HSEsol predicts that Sr2Pt4Zn3In (P-4m2) has a mean density of states in a window of roughly ±0.4 eV centred on E_F of 0.289 states/eV per atom.

DFT-r2SCAN gives Pb3SnS4 (C2/m) an average volume per atom of 26 Å³/atom.

DFT-r2SCAN gives Cd substituting for Zn (Cd_Zn) in VNi₂Zn (P4/mmm, No. 123) (1 out of 8) a mean density of states in a window of roughly ±0.4 eV centred on E_F of 0.694 states/eV per atom.

DFT-HSE06 predicts that the SrCoSeO₆(112̄0) surface (P312, No. 149) (film thickness 9.7 Å) has a valence band maximum below the vacuum level of 7.9 eV.